With DFT-HSE06, we obtain for Th₃PaO₈ (R3̄m, no. 166) a calculated direct gap E_g^dir of 2.13 eV and a density ρ of 10.19 g cm⁻³.